C5Ge2Si5 [P3m1]; optPBE-vdW; density of states within about 0.4 eV of the Fermi level: 0.108 states/eV per atom
LiAuS2 [C2/m]; r²SCAN; volume: 19 Å³/atom
Ru5Si4Ti(110) surface [P4/mmm], 6.2 Å thick; HSE06 (remark: doubtful: it includes the strain energy of another functional's geometry); surface energy: 2.1 J/m2
Nb5C4N [R-3m], S substituting for N, 1 in 4; r²SCAN; density of states within about 0.4 eV of the Fermi level: 0.357 states/eV per atom